Within HSE06, AlGeP in P3m1 is found to have a calculated minimum direct band gap of 1.78 eV.

Within HSE06, Ti2FeNiAs2 in I-42d is found to have a calculated minimum direct band gap of 1.65 eV.

Within HSE06, Ba₂Hf₂Si₃O₁₂ in P2₁3 is found to have a calculated minimum direct band gap of 6.24 eV.

Within HSE06, ordered Hg₀.₅Cd₀.₅As₂ in F222 is found to have a calculated minimum direct band gap of 1.03 eV.

Within HSE06, NiPd2P4S2 in P21/c is found to have a calculated minimum direct band gap of 2.12 eV.

Within r2SCANh, Ca₆La₆ScGa₆Al₆Hf₆SbO₄₈ in R-3 is found to have a calculated minimum direct band gap of 3.05 eV, a calculated density of 5.90 g cm⁻³ and a signed distance to the hull of all other phases (positive above) of 12 meV/atom.

Within r2SCAN, ScHO in F-43m is found to have a calculated minimum direct band gap of 3.92 eV.

Within HSE06, Y₂MoO₆ in Ccce is found to have a calculated minimum direct band gap of 4.09 eV, a calculated density of 5.30 g cm⁻³ and a signed distance to the hull of all other phases (positive above) of 19 meV/atom.

Within HSE06, Si(BO3)F in R3 is found to have a calculated minimum direct band gap of 8.27 eV.

Zr₄O₅N₂ in Aea2 was studied in HSE06, where its calculated minimum direct band gap equals 3.95 eV.

ZnGa₂SnN₄ in Pc was studied in HSE06, where its calculated minimum direct band gap equals 2.18 eV, its calculated band gap with SOC equals 2.18 eV, its calculated density equals 6.38 g cm⁻³ and its signed distance to the hull of all other phases (positive above) equals 18 meV/atom.

pyrochlore Y₂Hf₂O₇ was studied in HSE06, where its calculated minimum direct band gap equals 4.80 eV and its calculated band gap with SOC equals 4.72 eV.

Li₂Ba₃Te₂F₄ in I4/mmm was studied in HSEsol, where its calculated minimum direct band gap equals 3.36 eV, its calculated density equals 5.06 g cm⁻³ and its signed distance to the hull of all other phases (positive above) equals 40 meV/atom.

CsB₂As₄ in I222 was studied in HSE06, where its calculated minimum direct band gap equals 1.40 eV, its calculated density equals 3.63 g cm⁻³ and its signed distance to the hull of all other phases (positive above) equals 84 meV/atom.

Ba7PbMn6O20 in Cm was studied in r2SCAN, where its calculated minimum direct band gap equals 2.21 eV.

Cd₂ZnAsI₃ in Pm was studied in HSE06, where its calculated minimum direct band gap equals 1.86 eV.

Ba3MnO4(PO4) in R3m was studied in HSE06, where its calculated minimum direct band gap equals 3.82 eV, its calculated density equals 5.25 g cm⁻³ and its signed distance to the hull of all other phases (positive above) equals 5 meV/atom.

Ca₉Hg₁₁O₂₀ in P-1 was studied in r2SCAN0, where its calculated minimum direct band gap equals 4.89 eV, its calculated density equals 5.53 g cm⁻³ and its signed distance to the hull of all other phases (positive above) equals 78 meV/atom.

KTiTaO₅ in Pnma was studied in HSE06, where its calculated minimum direct band gap equals 4.83 eV.

Within r2SCAN+rVV10, NaSnN in R3m is found to have a calculated minimum direct band gap of 1.79 eV.

Within HSE06, CsNa₃Ga₄Sb₁₆ in P2₁/m is found to have a calculated minimum direct band gap of 0.81 eV.

Y3AlO6 in Cmc21 was studied in HSE06, where its calculated minimum direct band gap equals 6.22 eV.

Ru2TiGe in Fm-3m was studied in HSE06, where its calculated minimum direct band gap equals 0.91 eV and its calculated band gap with SOC equals 0.68 eV.

Tl₄GeSe₄ in P-42₁c was studied in HSE06, where its calculated minimum direct band gap equals 1.70 eV, its calculated band gap with SOC equals 1.54 eV, its calculated density equals 6.49 g cm⁻³ and its signed distance to the hull of all other phases (positive above) equals 12 meV/atom. When Tl4GeSe4 (monoclinic) is measured, the band gap is 1.6 eV and the density is 7.644 g/cm³ (X-ray density).

Ag₃CuSi₂Te₆ in P-1 was studied in HSE06, where its calculated minimum direct band gap equals 1.59 eV.

LuZnF₅ in C2/c was studied in PBE0, where its calculated minimum direct band gap equals 8.23 eV, its calculated density equals 5.56 g cm⁻³ and its signed distance to the hull of all other phases (positive above) equals 24 meV/atom.

Within HSE06, SrIn₂P₂ in P6₃/mmc is found to have a calculated minimum direct band gap of 0.94 eV.

SbSe in P21/m was studied in HSE06, where its calculated minimum direct band gap equals 0.64 eV.

LiNbWO₆ in R3 was studied in r2SCANh, where its calculated minimum direct band gap equals 5.06 eV, its calculated band gap with SOC equals 4.97 eV, its calculated density equals 5.60 g cm⁻³ and its signed distance to the hull of all other phases (positive above) equals 82 meV/atom.

CsIn(SeO₃)Br₂ in P-1 was studied in HSE06, where its calculated minimum direct band gap equals 4.65 eV, its calculated band gap with SOC equals 4.54 eV, its calculated density equals 3.78 g cm⁻³ and its signed distance to the hull of all other phases (positive above) equals 27 meV/atom.

Within HSE06, Sc10O6Se9 in C2/m is found to have a calculated minimum direct band gap of 2.13 eV.

BeAl₂SiO₆ in I4₁/amd was studied in HSE06, where its calculated minimum direct band gap equals 7.85 eV.